tetragonal tin monoxide, F(O)-N(O) associate, charge 0, C2 symmetry, local vibrational mode: the only one
functional: PBEsol at r²SCAN's lattice
remark: its lab check passed, but had no case like this
harmonic wavenumber (72-site cell, one k-point): 546 cm-1

lone Ag ad-atom on Rh(111)
functional: DFT-PBEsol
distance to the nearest Rh atom (at the easiest hop's saddle): 2.61 Å
height above the clean surface's outermost atom (at the easiest hop's saddle): 2.20 Å
Bader charge (at the easiest hop's saddle): 0.13 e
magnitude of its Hirshfeld spin moment (at the easiest hop's saddle): 0.00 μB

near-interface V_Ga at the Al₂O₃/In₀.₅Ga₀.₅As(001) interface, As-terminated, 8.4 Å into the In0.5Ga0.5As from interface 2, the lower As-terminated (001) face of In0.5Ga0.5As against Al2O3, at a site bonded to 4 As, Fermi level at the VBM of In0.5Ga0.5As, against α-Ga
functional: DFT-HSE06
remark: one site in one model; a hybrid's energy for a metal is a doubtful reference; not checked against measurements
formation energy (charge -1): 4.17 eV
formation energy (charge -2): 4.30 eV
formation energy (charge -3): 4.86 eV

β-gallium oxide (C2/m, no. 12), Al(Ga)-v(O) associate, CN(Ga site) = 6 O at 2.00 Å on average, CN(O site) = 3 Ga at 1.87 Å on average, total moment 1 μ_B in the +1 charge state and 0 μ_B in the 0 charge state, using the metastable structure of the +1 charge state
functional: DD-r²SCAN
remark: one charge is never the lowest (negative U); the pair isn't bound at some charges; such values missed their lab check
vertical emission energy if radiative (electron capture at charge +1): 1.21 eV
vertical photoionization energy (electron release from charge 0): 4.10 eV